Computed values

| formula | symmetry | method | remark | result |
|---|---|---|---|---|
| SrMn2Pt3 | #191 | r2SCAN meta-GGA | - | net spin moment 0.00 Bohr magnetons per atom |
| RbTlCo2Br6 | #15 | r2SCAN+U+rVV10 | - | E_above_hull 56 meV atom⁻¹; mass per unit volume 4.50 g cm⁻³; formation enthalpy with spin-orbit coupling -0.933 eV/atom |
| PaPuCl5 | #11 | r2SCAN+rVV10 | - | nearest-neighbour Pa–Cl distance 2.77 Å; nearest-neighbour Pu–Cl distance 2.84 Å |
| MnScSn2Te5 | #36 | r2SCAN+rVV10 | - | DOS at the Fermi level (SOC included) 0.28 per eV per atom |
| CaWON2 | Pmc21 | r2SCAN meta-GGA | - | electron effective mass along a 0.94 m_e; electron effective mass along the c axis 1.5 m_e; electron mass parallel to the b-axis 46 m_e |
| Sr3Ir2Ge4 | C2/m | r2SCAN meta-GGA | metallic, and in good metals electrons carry most of the heat | Pugh's ductility index (B/G) 1.88; longitudinal elastic wave velocity (v_l) 3.90 km/s; transverse sound velocity 2.17 km/s; mean sound speed 2.42 km/s; Debye temperature θ_D 253 K; κ_min 0.56 W m-1 K-1 |
| Cs3CaPb2Cl9 | #164 | HSE06 hybrid DFT | - | theoretical direct band gap 4.24 eV; bandgap calculated with spin–orbit coupling (SOC) 3.25 eV; theoretical min. direct gap (incl. SOC) 3.25 eV |
| Ca2Au2Ga3 | #12 | r2SCAN meta-GGA | - | electron occupation of the 5d subshell per gold atom 9.6; centre of gravity of the occupied Au 5d states with respect to the Fermi energy -5.14 eV; electron occupation of the 4s subshell per gallium atom 1.3; centre of gravity of the occupied Ga 4s states with respect to the Fermi energy -6.43 eV; electron occupation of the 4p subshell per gallium atom 2.6; centre of gravity of the occupied Ga 4p states with respect to the Fermi energy -3.05 eV |
| Y5Fe2Ag | #140 | r2SCAN meta-GGA | - | density of electronic states at ε_F 0.73 per eV per atom |
| TlHP2O7 | #14 | r2SCAN meta-GGA | - | nearest-neighbour H–O distance 0.98 Å; nearest-neighbour P–O distance 1.50 Å; nearest-neighbour Tl–O distance 2.19 Å |
| K2Li2ZrSe4 | #12 | r2SCAN meta-GGA | - | electric field gradient (EFG) V_zz at potassium nuclei -0.97 ×10²¹ V/m²; K-site field-gradient asymmetry parameter 0.10; K quadrupolar coupling constant C_Q (absolute value) 1.41 MHz; max. NQR freq. (K) 0.706 MHz; electric field gradient (EFG) V_zz at lithium nuclei 0.029 ×10²¹ V/m²; Li-site field-gradient asymmetry parameter 0.98 |
| TlBi2 | #191 | r2SCAN+rVV10 | - | DOS at the Fermi level (SOC included) 0.52 per eV per atom |
| marcasite LiO2 | Pnnm | r2SCAN shifted to the HSE06 gap | - | static refractive index n(0) 1.82; ε_∞ 3.32; refractive index at a wavelength of 589 nm 2.01; Δn(λ → ∞) 0.261; double refraction for 589 nm light 0.365; photon energy at which the direct absorption coefficient reaches 1 μm⁻¹ 2.47 eV |
| Ti2TeS2 | #11 | r2SCAN meta-GGA | - | product of resistivity and electron mean free path along the least favourable axis 569 ×10⁻¹⁶ Ω m²; spin polarization P of the electric current -10 % |
| ordered Sr0.2Ca0.8Mg | #123 | r2SCAN meta-GGA | - | real part of the dielectric constant at a wavelength of 633 nm -5.8; optical dielectric constant (imaginary part, 633 nm) 10 |
| Ca2FeRuB2 | #115 | r2SCAN+rVV10 | - | Ca 3d PDOS at E_F (states/eV/Ca atom) 0.21; Fe 3d PDOS at E_F (states/eV/Fe atom) 0.73; Ru 4d PDOS at E_F (states/eV/Ru atom) 0.31; B 2p PDOS at E_F (states/eV/B atom) 0.15 |